Computed values

formula  symmetry  case  theory  remark  result
Na$_{4}$MoWO$_{8}$  #216  -  PET-OMat-S (machine-learned potential)  -  G$_{VRH}$ 28.51 GPa; Young's modulus (Voigt–Reuss–Hill average) 72.25 GPa; ω$_{max}$(Γ) of the simulation cell 880.6 1/cm; E$_{mix}$ (ref. Na$_{2}$WO$_{4}$ and Na$_{2}$MoO$_{4}$, both Fd$\bar{3}$m) 0.050 meV/atom; Poisson's ratio (Voigt–Reuss–Hill average) 0.267; polycrystalline longitudinal sound velocity 4.619 km/s
(11$\bar{2}$0) CdHgS$_{2}$ surface  #156  8.3 Å thick film  GGA-PBE  doubtful: it includes the strain energy of another functional's geometry  surface energy per unit area 0.2 J/m^2
(11$\bar{2}$0) NiAs-type CrSb surface  -  3.9 Å thick film  SevenNet-0 (machine-learned potential)  -  surface energy per unit area 0.7 J/m^2
rock-salt AlAs  Fm-3m  (001) surface, 10.5 Å film  GGA-PBE  -  D(E) averaged from about 0.2 eV below to about 0.2 eV above E$_{F}$ 0.370 states/eV per atom